Computed values

When an O atom (neighbours Ga at 1.88 Å (which has 4 O), In at 2.05 Å (4 O), In at 2.13 Å (5 O)) in amorphous In-Ga oxide (In:Ga = 1:1) (defect-free, quenched sample 7, 1 eV broadening, energy scale calibrated to ZnO's measured peak) is calculated with r2SCAN with half a core hole (remark: such values missed their lab check; a learned potential made the glass), the X-ray absorption onset E$_{onset}$ at the O K edge (0.25 Mb criterion) is 531.60 eV, the O K-edge XAS intensity-weighted average energy (IWAE, 528–548 eV) is 538.58 eV, the O K-edge NEXAFS peak position (1st of 2) is 534.2 eV and the O K-edge absorption peak energy (2nd of 2 peaks) is 538.7 eV.
When a Pt$_{Ga}$ center in gallium(III) phosphide (GaP) is calculated with HSE06 (remark: spin-orbit coupling matters here, and is left out; less sure for a partly filled d or f shell), the ε(0/+) − E$_v$ is 0.49 eV, the E$_c$ − ε(0/+) is 1.77 eV, the ε(-/0) − E$_v$ is 0.83 eV, the E$_c$ − ε(-/0) is 1.43 eV, the ε(2-/-) − E$_v$ is 1.57 eV and the E$_c$ − ε(2-/-) is 0.69 eV.
When the gas-phase dissociative ionization e⁻ + Ni(OH)(dmap) → Ni(dmap)⁺ + OH + 2 e⁻ (dmap: 1-dimethylamino-2-propoxo) is calculated with B2GP-PLYP-D3(BJ)//ωB97X-D3(BJ) (remark: not checked against measurements), the thermochemical onset at 0 K is 10.62 eV.
When the recoil ejection of Ge from the surface of Ge(100)-(2×1) surface with all dimers doubly occupied by H (one per dimer atom) (one trajectory following a 10.96 eV push of Ge directly away from the surface along its normal, 4 Ge-Ge bonds holding it, 2.72 Å beneath the uppermost atom, 1.28 nm² cell at 0 K) is calculated with r2SCAN molecular dynamics, the Ge rise (t = 268.82 fs) is 6.52 Å.